First-principles data

Crystal; Space group; System; Method; Remark; Result
InGaZnO4 in the amorphous state; -; "O atom (neighbours In at 2.09 Å (which has 5 O), In at 2.10 Å (5 O), In at 2.14 Å (5 O); 2.63 Å from the defect) at an O vacancy (charge +2; the missing O was bonded to 2 In and 2 Zn; nearest metals Zn at 2.2 Å, In at 2.4 Å, In at 2.4 Å, Ga at 3.0 Å and Zn at 3.5 Å)"; r2SCAN with a full core hole; "such values missed their lab check; a learned potential made the glass; includes a lasting rearrangement of the glass"; "E_onset(with defect) − E_onset(without defect) for the same atom's O K-edge absorption -0.21 eV; O K-edge absorption centroid shift relative to the same atom without the defect 0.24 eV"
isolated F⁰–Bi⁰ atom pair; -; head-on impact, CM-frame energies, lowest electronic state obtained; scalar-relativistic CCSD(T); "not checked against measurements; lacks spin-orbit coupling, which matters here"; "distance of closest approach at 1 eV 1.565 Å; distance of closest approach at 3 eV 1.511 Å; distance of closest approach at 10 eV 1.390 Å; distance of closest approach at 30 eV 1.220 Å; distance of closest approach at 100 eV 0.988 Å"
the aqueous oxidation of the Ge-H bond of GeH(GeH3)2-H (a cluster model of germanium) by H2O2; -; 3 further explicit waters, etchant at 1 mol/L, one-step oxidation; ωB97M-V/C-PCM//B3LYP-D4; "this method missed its lab check; B3LYP-D4 and ωB97M-V disagree, so the saddle may be misplaced; probably too high, as this functional overestimates saddles with a long O-O bond; ωB97M-V's barriers for Ge and SiGe are far above those from measured etch rates"; "activation free energy at 25 °C (largest rise from the reactants or any earlier minimum) 172.5 kJ/mol; log10 of the reaction rate per bond in 1/s from the Eyring equation at 25 °C with 1 M etchant -17.4"
Σ25 (710)[001] symmetric tilt grain boundary in bcc Ta; -; -; LAK + Landauer transport; the same calculation in r2SCAN missed its lab check; "Sharvin-corrected specific resistance 0.490 fΩ m²; mean electron reflectance 45.3 %; Landauer–Büttiker conductance per unit area 0.9257 ×10¹⁵ S/m²"
SiHCH3(ads) → SiCH3(ads) + H(ads) on Si-terminated TaSi2(10-12); -; -; rev-vdW-DF2; "not checked against measurements; the surface itself rearranges"; energy change of the surface reaction, each species adsorbed on its own -0.13 eV
vacuum-separated ZrO2 (010) slab containing 4 cation planes and constructed from the nonpolar orthorhombic structure (space group Pbcn); -; indexed with a = 5.0 Å, b = 5.6 Å, c = 5.2 Å, no adsorbates; r2SCAN+rVV10; "not checked against measurements; the Pbcn crystal isn't quite a minimum; it may have no barrier to the lower form; only metastable"; "interlayer spacing between cation layers 1 and 2 (numbered from the surface, averaged over both faces) 2.830 Å; interlayer spacing between cation layers 2 and 3 (numbered from the surface, averaged over both faces) 2.817 Å"
methylated a-SiO2 slab modeling SiOCH, bearing 2.8 Si-CH3 groups and 1.4 OH groups per nm²; -; "tricarbonyl(trimethylenemethane)ruthenium adsorbed on a full inhibitor layer of HCOOH (bound by HCOOH + OH* → CHO2* + H2O; 1.4 per nm²), less one molecule per cell,, cell footprint 1.45 nm², gas pressure set to 10 Pa"; transition-state theory on optB88-vdW//r2SCAN+rVV10; "not checked against measurements; one patch of a glass that a learned potential made; the slab may have a lower form; with estimated vibrations"; log10 θeq of the intact molecule at 250 °C, neglecting reactions -8.0
titanium in the core of the Σ = 19 (116)[1-10] symmetric tilt CSL boundary in bcc molybdenum; -; taking the place of molybdenum atoms, 3.27 solute atoms per square nanometre; r2SCAN + Landauer transport; "this method missed its lab check on pure metals' clean boundaries; may not be converged"; "segregation-induced change in GB specific resistance -0.113 fΩ m²; Sharvin-corrected specific resistance 0.738 fΩ m²; mean electron reflectance 47.8 %; Landauer–Büttiker conductance per unit area 0.6474 ×10¹⁵ S/m²"
a-HfO2 with a surface OH coverage of 6.7 per nm²; -; reaction O-H* + Ru(EtCp)(dmpd) → O-Ru(dmpd)* + EtCpH (Ru(EtCp)(dmpd) = (2,4-dimethylpentadienyl)(ethylcyclopentadienyl)ruthenium), supercell area of 1.19 nm²; HSE06-D3(BJ)//r2SCAN+rVV10; "not checked against measurements; one patch of a glass that a learned potential made"; "ΔE_rxn (separated reactants → adsorbed products) 0.06 eV; reaction energy from the separated reactants to the separated products 0.65 eV; ΔE_des (gaseous product) 0.60 eV"
Zr-alloyed SrTiO3 perovskite with 1 Zr on the Ti sublattice per 4 formula units; -; (001)-oriented film under -3% biaxial strain, space group P4; DFT-PBEsol; "not checked against measurements; for one orientation of the dopants"; "strain energy with respect to the stress-free structure 62.0 meV per formula unit; mean in-plane stress σ∥ (tension positive) -7.2 GPa"
O vacancy near the o-Hf0.5Zr0.5O2(100)/a-SiO2 interface; -; at a depth of 3.0 Å in amorphous SiO2 from interface 1, 2-fold coordinated by Si; HISS; "one site in one model; the same calculation in HSE06 missed its lab check"; effective correlation energy U (negative for negative-U behavior), charge state +1 -1.00 eV
wurtzite-structure GaN with 25% of its cation sites occupied by Lu; -; cell relaxed to zero stress, single Ga36Lu12N48 SQS, all units switched together via the layered hexagonal phase; r2SCAN+rVV10; -; "saddle-point volume per cation site 24.20 Å^3; axial ratio c/a at the transition state 1.354; computed electronic band gap (at the transition state) 1.52 eV"
intermetallic SrAu2Al2; P4/nmm, No. 129; geometry optimized at the r²SCAN level; LAK; -; vF (Fermi-surface average) 7.18 ×10⁵ m/s
C at an interstitial site near the interface between (1-100)-oriented 4H-SiC and its SiO2 overlayer; -; 0.9 Å into the 4H-SiC from interface 1, bonded to 3 C at charge +2, bonded to 3 C + 1 Si at charge -4; DFT-HSE06; "one site in one model; includes a wider rearrangement of the stack; the defect moves or rebonds away from this site; this method missed its lab check"; "optical transition level for charge +2 → +1 above EV of 4H-SiC 1.34 eV; lattice relaxation energy following the vertical +2 → +1 transition 0.80 eV; mass-weighted structural difference between the equilibrium geometries in charge states +2 and +1 2.7 amu^½ Å"
gaseous TaF5(NCMe); -; NCMe: acetonitrile; PBE0-D3(BJ); -; "shortest Ta–F bond distance between the central atom and a ligand 1.843 Å; largest Ta-F separation between central Ta and a ligand F 1.879 Å; Ta-N internuclear separation (center-ligand) 2.298 Å; IAO atomic charge at the Ta centre 2.19 e; Bader charge of the central Ta atom 3.28 e"
gas-phase reaction HfF2(OH)2 → HfF(OH)2 + F; -; -; r2SCAN-D4//PBE0-D3(BJ); not checked against measurements; enthalpy of bond dissociation at 298 K 660.8 kJ/mol
(2×1)-reconstructed Si(100) surface with each dimer capped by one NH2 and one H and all NH2 on the same side of the row; -; "band of the antisymmetric N-H stretch of NH2 bonded to Si (the higher in wavenumber of 2 such; one mode per cell) at the reacting site after the step N-H* + MoO2Cl2 → N-MoO2Cl* + HCl, simulation cell of 1.2 nm²"; r2SCAN+rVV10; "not checked against measurements; this method's intensities are noisy on Si and Ge, and weak ones by twofold or more; the product may have lower forms"; integrated IR absorption intensity per cell, polarised along the surface normal 0.7 km/mol
gaseous MgCl(NHtBu); -; name: (tert-butylamido)chloromagnesium; ωB97M-V without VV10//ωB97X-D3(BJ); -; permanent dipole moment (PDM) 2.92 D
gas-phase dissociation Ti(MeCp)Br3 → Ti(MeCp)Br2 + Br; -; -; B2GP-PLYP-D3(BJ)//ωB97X-D3(BJ); not checked against measurements; bond dissociation energy D_0 3.36 eV
the gas-phase reaction WI2 → WI + I; -; -; PBE0-D3(BJ); -; "r(W-I), leaving ligand, reactant geometry 2.596 Å; total bond order to the leaving ligand (Wiberg-Mayer analysis) 1.02; relaxed force constant of the breaking bond 186 N/m; QTAIM charge of the leaving ligand in the reactant -0.44 e; electronic dissociation energy with fragments kept at their geometries in the reactant 326 kJ/mol"
oxygen vacancy in amorphous In–Ga–O (In:Ga = 1:2); -; -; DFT-r2SCAN; "a learned potential made the glass; not checked against measurements; the RPA puts such levels lower in energy"; σ over samples of E(+2/0), each charge state at its most stable site 0.09 eV
gas-phase dissociative ionization e⁻ + LaCl2(OiPr) → LaCl2 + OiPr⁺ (rearranged) + 2 e⁻; -; -; ωB97M-V//ωB97X-D3(BJ); not checked against measurements; Eth (thermochemical, 0 K) 10.68 eV
the reaction RuO(PhEt)* → Ru(PhEt)* + O* on Ru(10-11); -; PhEt: ethylbenzene; harmonic transition-state theory on optB88-vdW//rev-vdW-DF2; the same calculation in rev-vdW-DF2 missed its lab check on barriers; "lg(k_fwd/s⁻¹) at 200 °C 10.7; lg(k_fwd/s⁻¹) at 300 °C 11.2; lg(k_fwd/s⁻¹) at 400 °C 11.5; log₁₀(k_−1/s⁻¹), reverse step, per site with θ = 1 for each reacting adsorbate, T = 300 °C 7.9"
the aqueous cleavage of the Si-Si bond of Si(OH)3-SiH2CH3 (a cluster model of carbon-doped silicon) by OH⁻; -; 3 further explicit waters, etchant at 1 mol/L, associative path; B3LYP-D4/C-PCM; "this method missed its lab check; B3LYP-D4 and ωB97M-V disagree, so the saddle may be misplaced"; Gibbs energy change at 25 °C on going from the structure at the foot of the ωB97M-V barrier to the one at its top 78.6 kJ/mol
the reaction Al(CH3)2* + CuI* → Al(CH3)2I* + Cu* on Al-terminated θ-CuAl2(001); -; -; harmonic transition-state theory on r2SCAN+rVV10//rev-vdW-DF2; the same calculation in rev-vdW-DF2 missed its lab check on barriers; "common logarithm of the rate constant of the forward reaction in s⁻¹ per site, at 200 °C and unit coverages 4.0; common logarithm of the rate constant of the forward reaction in s⁻¹ per site, at 300 °C and unit coverages 5.4; common logarithm of the rate constant of the forward reaction in s⁻¹ per site, at 400 °C and unit coverages 6.4"
3C-SiC; F-43m; Sn on Si's site, neutral; r2SCAN + T-matrix and Boltzmann transport; "this method missed its lab check; may not be converged in the phonon mesh"; "phononic thermal conductivity at 300 K with 1 × 10¹⁷ defects per cubic centimeter 500 W/(m·K); 300 K lattice thermal conductivity at a defect density of 1E18 cm-3 472 W/(m·K); κL at 300 K with 1 × 10¹⁹ defects/cm³ 378 W/(m·K); κ_latt(300 K) at a defect concentration of 1×10²⁰ cm⁻³ 210 W/(m·K)"
tungsten oxide WO3; P21/c, No. 14; magnesium substitutional on tungsten, μi = μi(pure element) for every species; r2SCAN with HSE06 band edges; not checked against measurements; "formation energy (EF = Eg/2) 5.77 eV; favoured charge state with the Fermi energy at the middle of the band gap -1 e"
the reaction Ti(CH3CH(CH2)CH3)CpCl2* → TiCpCl2* + CH3CH(CH2)CH3* on Al-terminated Al3Ti(110); -; -; r2SCAN+rVV10//rev-vdW-DF2; "this method puts whole depositions too far uphill; may include the slab's own magnetism"; energy change of the surface reaction, each species adsorbed on its own -1.00 eV
InF3(01-12) slab; -; reaction In* + 3 F* + Hhfac(g) → In vacancy + InF2(hfac)(g) + HF(g) at a top In atom (originally bonded to 6 F), cell area 1.17 nm²; ωB97M-V//r2SCAN+rVV10; r2SCAN+rVV10 missed its lab check on which materials etch; overall reaction energy, normalized per atom removed 4.07 eV
regular In–O bond near the a-SiO2/a-InGaZnO4 interface (model 2); -; 0.4 Å into the amorphous SiO2 from interface 1, total charge 0, reaction: among the atoms of In-O + HCl, a step that breaks In-O, In-O and In-O and forms In-O, In-O, In-Cl and Zn-O; RPBE; "one path at one site in one model; a more direct path may be much lower; an end point may not be fully relaxed; may include a change elsewhere in the stack; not checked against measurements"; energy of the transition state with respect to the neutral site plus free HCl 2.46 eV
elementary step CH3NH* → CH3N* + H* at the Ni/Si-terminated (111) surface of NiSi; -; -; r2SCAN+rVV10//rev-vdW-DF2; not checked against measurements; energy change of the surface reaction, each species adsorbed on its own -0.36 eV
free-standing Hf0.5Zr0.5O2 slab (parent phase: monoclinic P21/c, orientation: (011), cation layers: 5); -; plane-by-plane Hf/Zr ordering, uncovered surfaces; PBEsol on r2SCAN+rVV10 geometries; not checked against measurements; "surface energy (mean of both faces) 1.70 J/m2; energy with respect to the bulk monoclinic (P21/c) phase 799.4 meV per cation; absolute vacuum-level difference between the two surfaces 0.38 eV"